DFT results

lithium calcium platinum silicide LiCa2Pt4Si3 (P-4m2, No. 115) / r2SCAN / DOS at EF: 0.50 per eV per atom
Tl3Y(BO3)2 (P-3m1, No. 164) / r2SCAN / valence-band separation Ev1 − Ev2: 0.18 eV
Tl3AgF6 (C2/m) / r2SCAN / 6s orbital population per Tl atom (occupied states): 1.5 / occupied Tl 6s band center relative to the valence band maximum: -3.52 eV / 6p orbital population per Tl atom (occupied states): 0.5 / occupied Tl 6p band center relative to the valence band maximum: -4.25 eV / 4d orbital population per Ag atom (occupied states): 9.9 / occupied Ag 4d band center relative to the valence band maximum: -0.96 eV
Y6CO2N2 (C2/m, No. 12) / r2SCAN / formation energy: -2.00 eV per atom
magnesium molybdenum fluoride MgMoF6 (R-3, No. 148) / r²SCAN+U shifted to the HSE06 gap / refractive index n (λ → ∞): 1.55 / electronic contribution to the dielectric constant: 2.39 / refractive index at 589 nm: 1.57 / Δn (long-wavelength limit): 0.010 / birefringence Δn at 589 nm: 0.020 / direct absorption edge (α = 1 μm⁻¹): 2.37 eV
Ba-Au-Ga compound Ba2Au7Ga (P-4m2, No. 115) / r2SCAN / mass per unit volume: 11.8 g/cm³
Pd-Au-Al compound PdAuAl2 (P4/mmm, No. 123) / r2SCAN / perceptual lightness L*: 83 / CIELAB a*: 0.00 / b* value: -1 / chroma C*: 1
copper(II) gallate (CuGa2O4) (I41/amd, No. 141) / r2SCAN / C11: 333 GPa / C12: 131 GPa / C13: 148 GPa / C33: 202 GPa / C44: 80.5 GPa / C66: 73.6 GPa
Sr-Sc-In compound SrScIn (P4/nmm, No. 129) / r2SCAN / ρ × λ (worst axis): 522 ×10⁻¹⁶ Ω m²
LaAlO3 (C2/c) / r2SCAN / formation energy: -3.48 eV per atom; vs lab value: LaAlO3 (perovskite, R-3c): formation enthalpy -3.7345 eV/atom (298 K)
GdNi3 (R-3m) / r2SCAN / volume-normalised absorption cross-section of a small spherical particle in water over 400–700 nm: 15 μm²/μm³ / volume-normalised absorption cross-section of a small spherical particle in water over 700–1350 nm: 3.9 μm²/μm³
C16H20MnN10O4S2 (P-1, No. 2) / r²SCAN+rVV10 / 2p orbital population per N atom (occupied states): 3.6 / occupied N 2p band center relative to the valence band maximum: -5.67 eV / 1s orbital population per H atom (occupied states): 0.5 / occupied H 1s band center relative to the valence band maximum: -7.78 eV / 3p orbital population per S atom (occupied states): 4.3 / occupied S 3p band center relative to the valence band maximum: -2.83 eV
Nb-Zn compound NbZn7 (Fm-3m, No. 225) / r2SCAN / formation energy: -0.04 eV per atom
Ba2OF2 (Ibam, No. 72) / r2SCAN / Vzz(Ba): 13.4 ×10²¹ V/m² / ηQ(Ba): 0.93 / abs(CQ) for Ba: 76.3 MHz / highest NQR transition frequency for Ba: 43.3 MHz / Vzz(O): -1.91 ×10²¹ V/m² / ηQ(O): 0.88
hexagonal perovskite Ba3MgRu2O9 / r²SCAN shifted to the HSE06 gap / refractive index at 589 nm (E ⊥ c): 2.39 / refractive index at 589 nm for light polarized along c: 2.69
Y7Co3 (P21) / r2SCAN / DOS at EF: 0.72 per eV per atom
rubidium lanthanum protactinium sulfide Rb2La2PaS6 (C2/m, No. 12) / r²SCAN+rVV10 / electron band mass: 3.50 mₑ
ZrCu3Zn (P21/m) / r2SCAN / theoretical band gap: 0.00 eV
monoclinic strontium orthosilicate / r2SCAN / ⟨q_Bader⟩(Sr): 1.63 e / ⟨q_Bader⟩(Si): 3.29 e / ⟨q_Bader⟩(O): -1.64 e
Li2CuSiO4 (I-42m, No. 121) / r2SCAN / hole effective mass in the ab plane: 9.5 mₑ
C15H14O4S (P-1, No. 2) / r²SCAN+rVV10 / electron effective mass mn* (density of states): 10 mₑ / conduction-band effective DOS at 300 K: 7.9e+20 cm^-3 / E_CB2 − E_CB1: 0.38 eV / valence-band hole effective mass: 3.8 mₑ / m*_DOS,h: 7.0 mₑ / effective density of states in the valence band at 300 K: 4.6e+20 cm^-3
cadmium cobalt bromide Cd2CoBr6 (P-31m, No. 162) / r²SCAN+U+rVV10 shifted to the HSE06 gap / refractive index at 589 nm (E ⊥ c): 2.06 / refractive index at 589 nm for light polarized along c: 2.01
C10H12Cl2N2Si (C2/c) / r²SCAN+rVV10 / average QTAIM atomic volume of N: 12.4 Å3 / average QTAIM atomic volume of H: 6.8 Å3 / average QTAIM atomic volume of Si: 4.0 Å3 / average QTAIM atomic volume of C: 11.0 Å3 / average QTAIM atomic volume of Cl: 32.2 Å3
Ta-V-Rh-Pt compound TaVRhPt (Pmmm, No. 47) / r2SCAN (remark: metallic, and in good metals electrons carry most of the heat) / B/G ratio: 1.96 / longitudinal wave velocity: 5.19 km/s / transverse sound velocity: 2.86 km/s / mean sound velocity vm: 3.19 km/s / Debye temp.: 385 K / minimal lattice thermal conductivity (k_min): 1.0 W/m·K